First-principles data

When antifluorite K<sub>2</sub>Te is calculated with GW (G0W0 from PBE), the calculated bandgap is 3.73 eV. When tetragonal GaAl<sub>2</sub>BN<sub>4</sub> (I-42m) ((100) biaxial strain, ε = +0.8%) is calculated with PET-MAD-S 1.6+D3(BJ) (machine-learned potential), the volume is 9.3 Å³ per atom. When GaAs (gallium arsenide) ((001) biaxial strain, ε = +2.4%) is calculated with DFT (PBEsol), the mass density is 5.165 g/cm3, the ⟨d<sub>NN</sub>⟩ is 2.473 Å, the shortest center-to-vertex distance in the Ga coordination polyhedron is 2.473 Å, the first-shell Ga bond distance (max.) is 2.473 Å and the out-of-plane strain ε<sub>⊥</sub> for the (001) orientation is -2.194 %. In the lab, unstrained GaAs (cubic, F-43m) shows a density of 5.318 g/cm³ (300 K). When trigonal ScInN<sub>2</sub> (scandium indium nitride) (P3m1) is calculated with RPBE, the electron effective mass m* is 0.20 m0. We ran PW91 on cubic intermetallic PtCu<sub>2</sub>Al (Fm-3m) and found that its near-Fermi-level density of states (DOS, window half-width ≈ 0.2 eV) is 0.327 states/eV per atom and its mean Fermi velocity ⟨v<sub>F</sub>⟩ is 10.12 10⁵ m/s. When rhombohedral LuTlSe<sub>2</sub> (lutetium thallium selenide) (R-3m) is calculated with HSE06 hybrid DFT, the calculated bandgap is 1.55 eV. We ran DFT (PBEsol) on fcc Ca (-4.5% biaxial strain in (001), no Poisson relaxation) and found that its basal-plane ρλ is 12.89 10⁻¹⁶ Ω m², its c-axis resistivity scaling figure of merit (ρ<sub>0λ</sub>) is 13.84 10⁻¹⁶ Ω m², its energy difference ΔE with respect to the unstrained lattice is 21.29 meV atom⁻¹ and its mean in-plane stress σ<sub>∥</sub> (positive = tensile) is -2.030 GPa. We ran DFT (PBEsol) on Cu ((001) biaxial strain, ε = -1.6%) and found that its mass density is 9.422 g/cm3, its ⟨d<sub>NN</sub>⟩ is 2.480 Å, its shortest center-to-vertex distance in the Cu coordination polyhedron is 2.480 Å, its first-shell Cu bond distance (max.) is 2.528 Å and its out-of-plane strain ε<sub>⊥</sub> for the (001) orientation is 2.180 %. As measured, unstrained Cu (cubic, Fm-3m) has a density of 8.92 g/cm³ (293 K).